Task: estimate the PBEsol result for Hf substituting for In in MgInAlTe4 (I-4) (1 in 5).
Answer: ΔE_sub 0.6 eV

Task: estimate the r²SCAN result for Sb substituting for Bi in Cu3BiS4 (Pmn21) (1 in 4).
Answer: ΔE_sub -0.1 eV

Q: What does BEEF-vdW give for substitutional tantalum on the zirconium site (TaZr) in Zr4PtGa intermetallic (I422, tetragonal) (substituted fraction x = 1/16)?
A: The ΔE_sub is 0.7 eV.

Q: What does PBEsol give for Ga substituting for B (next to 1 C) in B6C (R-3m) (1 in 48) (remark: doubtful: the cell isn't fully relaxed)?
A: The ΔE_sub is 3.4 eV.